DFT results

At the vdW-DF-C09 level, CoIr3Pd2Y8 (space group Pm) (remark: doubtful: it includes the strain energy of another functional's geometry) shows an enthalpy of mixing ΔH_mix from the R-3m end members Y4Ir2Pd and Y4Co2Pd of 2.390 meV/atom.